Calculations on BaCu2SiS4 (space group I-42m, #121) with MACE-MPA-0 (machine-learned potential) yield a wavenumber of the lowest-lying optical phonon at the Brillouin zone centre (negative if imaginary) of 43.38 cm^-1.
Calculations on TaNb5 (space group Cmmm, #65) with r2SCAN yield a D(E) averaged from about 0.2 eV below to about 0.2 eV above EF of 1.405 states/eV per atom, a Hill-averaged shear modulus GH of 37.10 GPa, a Hill-averaged Young's modulus of 104.1 GPa, a polycrystalline Poisson's ratio ν (Hill average) of 0.403, a longitudinal acoustic velocity (polycrystalline average) of 4.808 km/s and an aggregate shear-wave velocity VS of 1.935 km/s.
Calculations on MnPdNi2 (space group P4/mmm) with PBEsol yield a wavenumber of the lowest-lying optical phonon at the Brillouin zone centre (negative if imaginary) of 172.6 cm^-1.
Calculations on Cd3Mg4S6Se (space group R3m, #160) with PET-MAD-S 1.6 (machine-learned potential) yield a Hill-averaged shear modulus GH of 18.02 GPa, a Hill-averaged Young's modulus of 48.93 GPa, an elastic constant C11 of 87.28 GPa, an elastic constant C12 of 45.16 GPa, an elastic constant C13 of 39.02 GPa and an elastic constant C33 of 94.80 GPa.
With AM05, we obtain for Zr2RuIn (space group P4/mmm, #123) (on the lattice of Zr2FeIn) (remark: doubtful: it relaxed to a cell whose proportions differ from the given one's by over 8%) a D(E) averaged from about 0.2 eV below to about 0.2 eV above EF of 0.846 states/eV per atom and a mean Fermi speed of 2.681 10⁵ m/s.
With PBEsol, we obtain for MoTi5C4Si2 (space group P3m1, #156) an electron-phonon resistivity at 300 K of 23.5 uOhm cm.
Calculations on Mg4Cu3AgAl4 (space group P2/m, #10) with EAM (force field) yield a bulk modulus B of 83 GPa.
Calculations on rutile tin(IV) oxide (+3.6% biaxial strain in the (110) plane) with r2SCAN yield a wavenumber of the lowest-lying optical phonon at the Brillouin zone centre (negative if imaginary) of 143.2 cm^-1, a Tr(κL)/3 at 300 K of 25.49 W/(m K), a lattice contribution to the thermal conductivity normal to the c axis at 300 K of 22.73 W/(m K), a phonon thermal conductivity along the c-axis at 300 K of 31.03 W/(m K) and a mean phonon thermal conductivity κph at 300 K, excluding phonon-isotope scattering of 26.39 W/(m K). When unstrained SnO2 (P42/mnm) is measured, the thermal conductivity is 30.4 W/(m K) (328 K). When unstrained SnO2 (rutile, P42/mnm) is measured, the thermal conductivity is 55 W/(m K) (in the basal plane). When unstrained SnO2 (tetragonal, P42/mnm) is measured, the thermal conductivity is 51.4 W/(m K) (single crystal, along c, 298 K, laser flash).
Calculations on PtFe2Ni (space group R-3m, #166) with PBEsol yield a longitudinal acoustic velocity (polycrystalline average) of 5.353 km/s, an aggregate shear-wave velocity VS of 2.817 km/s and a θD from the mean sound velocity of 405.8 K.
Calculations on LuAuSSe (space group R-3m, #166) with r2SCAN yield an effective mass of electrons of 0.26 m₀.
With PET-OMat-S (machine-learned potential), we obtain for CsSnTe3 (space group P-1, #2) a bulk modulus B of 8 GPa.
Calculations on Ge2Si (space group I41/amd, #141) (+1% biaxial strain in the (110) plane) with LDA yield an energy relative to the unstrained structure of 1.930 meV/atom and a mean in-plane stress σ∥ (positive = tensile) of 1.441 GPa.
Calculations on BaTa2O6 (space group P-31m) (-1.5% biaxial strain in the (11-20) plane) with PBEsol yield an εs of 16.0. Measurements on BaTa2O6 (phase not stated) find a static permittivity of 22 (film, sputtered).
With PBEsol, we obtain for Sc4CO (space group P2/m, #10) (remark: doubtful: the cells may differ in a second way, such as a distortion that only some of them made, so their differences needn't come from the stated change) a D(E) averaged from about 0.2 eV below to about 0.2 eV above EF of 0.962 states/eV per atom, a ħω_p (directional average) of 2.948 eV and a direction-averaged ρλ of 14.33 10⁻¹⁶ Ω m².
With PBEsol, we obtain for potassium yttrium tetrafluoride (KYF4) (space group P4/mmm, #123) a wavenumber of the lowest-lying optical phonon at the Brillouin zone centre (negative if imaginary) of 128.6 cm^-1, a ⟨ε∞⟩ of 2.289, a Tr(κL)/3 at 300 K of 4.748 W/(m K), a lattice contribution to the thermal conductivity normal to the c axis at 300 K of 5.759 W/(m K), a phonon thermal conductivity along the c-axis at 300 K of 2.726 W/(m K) and a mean phonon thermal conductivity κph at 300 K, excluding phonon-isotope scattering of 4.754 W/(m K).
With MACE-MPA-0 (machine-learned potential), we obtain for Zr4SnC2Se (space group P-6m2, #187) a cell volume per atom of 17.3 Å3/atom.